Calculated properties

Calculations on stannite SnCdCu$_{2}$Se$_{4}$ (300 K) with r²SCAN yield a cutoff frequency for 50% of the phonon heat transport of 25 cm⁻¹ and a cutoff frequency for 90% of the phonon heat transport of 66 cm⁻¹.
With r2SCAN+rVV10, we obtain for Ca4Te2SeS in P2/m (at 300 K) a cutoff frequency for 50% of the phonon heat transport of 44 cm⁻¹ and a cutoff frequency for 90% of the phonon heat transport of 113 cm⁻¹.